Calculated properties

Crystal	Space group	System	Method	Remark	Result
hexagonal AsCrTi	P-62m	-	r2SCAN meta-GGA	-	modulus of rigidity 74 GPa; elastic modulus 183 GPa
rhombohedral Fe$_2$MoRu$_3$(10-11)	R-3m	-	r2SCAN meta-GGA	-	E$_{surf}$ 2.70 J/m^2
orthorhombic Cu$_3$O$_4$Pd	Fmmm	-	r2SCAN+U	-	maximum local magnetic moment 0.67 μ_B; saturation magnetization 0.00 T; energy gain of the FM state over the most stable alternative spin configuration -24 meV per magnetic atom
trigonal BaMgO$_2$	P3$_1$21	-	r2SCAN meta-GGA	-	computed minimum direct band gap 3.88 eV
rhombohedral In$_5$Mg$_3$RuTc	R3m	without spin polarization	r2SCAN meta-GGA	-	mean atomic volume 24.0 Å³ per atom
rhombohedral AcGeNi$_2$	R-3m	-	r2SCAN meta-GGA	-	modulus of rigidity 30 GPa; elastic modulus 82 GPa
trigonal Al$_3$FePd$_2$	P-3m1	-	r2SCAN meta-GGA	-	mean atomic volume 13.6 Å³ per atom
orthorhombic LaPd$_6$Si$_3$	Pnma	-	r2SCAN meta-GGA	-	mean atomic volume 16.4 Å³ per atom
monoclinic La$_3$O$_6$Y	C2/m	-	r2SCAN meta-GGA	-	ΔE$_f$ -3.71 eV/atom
trigonal Bi$_4$Cr$_2$Sn	P3m1	-	r2SCAN+rVV10	-	mean atomic volume 27.5 Å³ per atom
YAl3S6	Cc	no spin	r2SCAN+rVV10	-	mean atomic volume 22.5 Å³ per atom
monoclinic GeTi$_6$	C2/m	-	r2SCAN meta-GGA	-	computed bandgap energy 0.00 eV
orthorhombic CoFeSe$_3$	Pmn2$_1$	-	r2SCAN+rVV10	-	magnetization M 0.00 μB per atom
monoclinic Ga$_3$N$_5$W	P2$_1$	-	r2SCAN meta-GGA	-	density 6.59 g cm⁻³; decomposition energy (negative if stable) 106 meV/atom; E$_{coh}$ 4.98 eV/atom
tetragonal LuRu$_2$Si$_2$	I4/mmm	-	r2SCAN meta-GGA	-	density 8.93 g cm⁻³; decomposition energy (negative if stable) -110 meV/atom; E$_{coh}$ 6.18 eV/atom; DOS at E$_F$ 0.43 per eV per atom
tetragonal MgMoO	P4/mmm	-	r2SCAN meta-GGA	-	ΔE$_f$ -1.75 eV/atom
monoclinic B$_{11}$PSi$_2$	Cm	-	r2SCAN meta-GGA	-	elastic modulus 393 GPa
tetragonal HfNbSi$_2$	I4/mmm	-	r2SCAN meta-GGA	-	mean atomic volume 17.0 Å³ per atom
monoclinic CoCuSe$_2$	Cm	-	r2SCAN meta-GGA	-	ΔE$_f$ -0.24 eV/atom
hexagonal AuGeY	P6$_3$mc	-	r2SCAN meta-GGA	-	modulus of rigidity 48 GPa; elastic modulus 125 GPa
rhombohedral GeNi$_9$	R-3m	-	r2SCAN meta-GGA	the magnetic order is undecided	magnetization M 0.49 μB per atom
La3Ru7	P-1	-	r2SCAN meta-GGA	-	density 9.47 g cm⁻³; decomposition energy (negative if stable) 157 meV/atom; E$_{coh}$ 5.58 eV/atom; DOS at E$_F$ 1.05 per eV per atom
orthorhombic B$_2$MoO$_6$	Pmn2$_1$	-	HSE06 hybrid DFT	-	computed minimum direct band gap 4.37 eV
W3Be4B4	Immm	-	r2SCAN meta-GGA	-	compression modulus 268 GPa